Calculated properties

Calculations on Ag5 La1 Mg7 (Imm2) with r2SCAN meta-GGA yield a Drude plasma energy ħΩ_p of 3.75 eV, an RMS Fermi velocity of 4.58 ×10⁵ m/s, a ρ0λ product of 17.6 ×10⁻¹⁶ Ω m², a lowest Drude plasma frequency of 3.59 eV, a maximum Drude plasma frequency of 4.02 eV and a ρλ along the most favorable axis of 15.8 ×10⁻¹⁶ Ω m².
Calculations on Ga4 In3 Mg1 Sr2 (P-4m2) with r2SCAN meta-GGA yield an In 5s PDOS per atom integrated over occupied states of 1.1, a normalized first moment of the occupied In 5s projected density of states about EF of -6.26 eV, an In 5p PDOS per atom integrated over occupied states of 2.4, a normalized first moment of the occupied In 5p projected density of states about EF of -3.24 eV, a Ga 4s PDOS per atom integrated over occupied states of 1.2 and a normalized first moment of the occupied Ga 4s projected density of states about EF of -6.32 eV.
With r2SCAN meta-GGA, we obtain for C3 Si2 Ti5 (R-3m) (remark: metallic, and in good metals electrons carry most of the heat) a carrier thermal conductivity LσT at 300 K calculated with PBEsol of 47 W/(m·K), a B/G of 1.31, a longitudinal speed of sound of 9.17 km s⁻¹, a shear sound velocity of 5.64 km s⁻¹, an average sound speed v_avg of 6.23 km s⁻¹, a characteristic Debye temperature Θ of 802 K and a κph,min of 2.1 W/(m·K).
With r2SCAN meta-GGA, we obtain for Ba1 In2 Sn2 (I4/mmm) an interband part of Im ε(ω) at a photon energy of 3 eV of 15 and an interband part of Im ε(ω) at a photon energy of 5 eV of 3.8.
Calculations on Ba1 O6 Os1 Pb1 (P312) with HSE06 hybrid DFT yield a computed VBM–CBM gap of 1.17 eV.
With r2SCAN+rVV10, we obtain for Cl8 Na2 Pb1 Tc1 (P2/m) a ΔE_hull of 79 meV atom⁻¹, a cohesive energy of 3.35 eV per atom, a crystal density of 3.35 g/cm3 and a formation energy per atom including spin-orbit coupling of -1.443 eV per atom.
Calculations on K4TlCl5 (I4/m) with r2SCAN shifted to the HSE06 gap + SOC yield a RI at 589 nm (polarization ⊥ c) of 1.70 and a refractive index along the c axis at 589 nm of 1.74.
With r2SCAN meta-GGA, we obtain for Bi1 Ga2 In3 (Pn-3m) (remark: elastically unstable) an elastic stiffness C11 of 56.7 GPa, an elastic stiffness C12 of 36.7 GPa and an elastic stiffness C44 of -5.7 GPa.
With r2SCAN meta-GGA, we obtain for nickel(III) sulfide (Ni2S3) (R-3) an average volume per atom of 15.7 Å³ per atom.
With r2SCAN shifted to the HSE06 gap, we obtain for Cs3(B12H12)At (R-3m) an energy at which direct absorption first reaches 1 per micrometre of 5.23 eV, a computed absorption onset relative to the band gap of 0.08 eV, an energy at which direct absorption first reaches 10 per micrometre of 5.98 eV, an α_direct at λ = 589 nm of 0.00 per μm and a maximum theoretical PV efficiency for a 0.5-micrometer-thick absorber (direct absorption only) of 0.0 %.
Calculations on Br5 Cd1 Fe1 Rb1 (C2/c) with r2SCAN+U+rVV10 yield a Vzz at the Rb nucleus of 3.53 ×10²¹ V/m², a (Vxx − Vyy)/Vzz at the Rb site of 0.17, a Rb NQCC (absolute value) of 11.4 MHz, a highest pure quadrupole resonance frequency of rubidium of 5.73 MHz, a Vzz at the Cd nucleus of -8.23 ×10²¹ V/m² and a (Vxx − Vyy)/Vzz at the Cd site of 0.71.
With r2SCAN+U shifted to the HSE06 gap, we obtain for NaPb2MnF11 (C2/m) a refractive index along the c axis at 589 nm of 1.94, a refractive index for 589 nm light polarised parallel to the b-axis of 1.97 and a refractive index at 589 nm normal to the bc plane of 2.52.
Calculations on Mn1 Sc3 Zn2 (P4/mmm) with r2SCAN meta-GGA yield a scandium 3d density of states at the Fermi energy per eV per scandium atom of 1.21, a manganese 3d density of states at the Fermi energy per eV per manganese atom of 1.07 and a zinc 3d density of states at the Fermi energy per eV per zinc atom of 0.020.
With HSE06 hybrid DFT, we obtain for KNi(N2HS2)(CN)2 (P21/c) a computed Eg^dir of 2.46 eV and a computed fundamental gap including spin–orbit effects of 2.45 eV.
Calculations on Ti8PdSn2 (C2/m) with r2SCAN meta-GGA yield an elastic stiffness C46 of 11.5 GPa.
Calculations on Co1 Fe8 Zr3 (R3m) with r2SCAN meta-GGA yield a spontaneous magnetization of 1.22 T and a spin polarization P at the Fermi energy of -34 %.